Calculated properties

Crystal & Symmetry & System & Functional & Remark & Result \\
\hline
Co2PtNi & I4/mmm & - & EAM (force field) & without LO-TO splitting & maximum zone-center phonon frequency (no LO-TO splitting) 280 cm⁻¹ \\
Pt3Al & I4/mcm & Pd substituting for Pt (site 1 of 2), 1 in 24 & r2SCAN+rVV10 & - & substitutional energy 0.12 eV \\
CrB-type zirconium monosilicide & - & aluminum on the silicon site (Al$_\text{Si}$), 1/12 substitution & r2SCAN-L & doubtful: it includes the strain energy of another functional's geometry & substitutional energy 0.44 eV \\
MgNi$_6$Ge$_6$ & P6/mmm & (10-11) face, 3.8 Å thick film & PBEsol & - & E$_{surf}$ 1.31 J/m2 \\
Na2NbVS4 & P-6m2 & neutral S vacancy (3-fold site), 32-atom cell, from the pure elements & optB86b-vdW & doubtful: it includes the strain energy of another functional's geometry & defect formation energy 3.99 eV \\
W$_3$GaAl$_3$Ge$_2$ & C2 & (001) face, 20.0 Å thick film & PBEsol & - & average DOS within approximately ±0.2 eV of the Fermi level 0.428 states/eV per atom \\
Ta$_5$WRu$_4$ & P4/mmm & (110) face, 4.5 Å thick film & r2SCAN & - & average DOS within approximately ±0.2 eV of the Fermi level 0.844 states/eV per atom \\
IrPdCuGa & F-43m & (110) face, 10.6 Å thick film & HSE06 & - & electron work function 4.88 eV \\